Computed values

Task: estimate the r2SCAN on HSE06 geometries result for substitutional calcium on the silicon site in 4H-silicon carbide (4H, Si(k) site, q = +1, S = 3/2, approx. Cs symmetry) (remark: a state with opposed spins is lower; the ground state is unsure).
Answer: summed spin population Σρ(C) 2.71 electrons, summed spin population Σρ(Ca) 0.23 electrons and summed spin population Σρ(Si) 0.06 electrons